Simulation summary

When AlGa$_2$InAs$_4$ in Cm, no. 8 is calculated with DFT-PBEsol, the mean atomic volume is 24.1 Å3/atom.
When InSc$_2$YN$_4$ in I4/mmm, no. 139 (-2.4% strain applied along the [110] axis) is calculated with DFT-r2SCAN, the mean atomic volume is 12.5 Å3/atom.
We ran DFT-PBEsol on HgMg$_5$ in P2/m, no. 10 and found that its theoretical density is 4.105 g/cm³, its average nearest-neighbor distance ⟨d$_{NN}$⟩ is 2.999 Å, its lattice parameter a is 5.333 Å, its unit cell dimension b is 3.213 Å, its unit cell dimension c is 15.22 Å and its interaxial angle β in the conventional cell is 92.47 °.
When LiZnAuSn in F-43m (on the lattice of LiScAuSn) is calculated with DFT-r2SCAN, the near-Fermi-level density of states (DOS, window half-width ≈ 0.2 eV) is 0.239 states/eV per atom and the Fermi velocity averaged over the Fermi surface is 10.94 10⁵ m/s.
We ran HSE06@PBE on SnSiC$_2$ in P3m1, no. 156 and found that its theoretical minimum direct band gap is 2.931 eV.
We ran DFT-PBE on Hf$_5$N$_5$O$_2$ in C2/m, no. 12 (biaxially strained by -1.6% in the (001) plane) and found that its theoretical energy gap is 0.00 eV.
When Al$_2$BiLuO$_6$ in R3, no. 146 (+2.4% biaxial strain parallel to (0001), zero out-of-plane strain) is calculated with DFT-PBE, the electron band mass is 0.48 m_e.
We ran DFT-PBEsol on TaAs in I4$_1$md, no. 109 (+1.6% biaxial strain parallel to (001), zero out-of-plane strain) and found that its minimum optical phonon frequency ω$_{min}$ at the Γ point (imaginary modes negative) is 120.1 cm-1.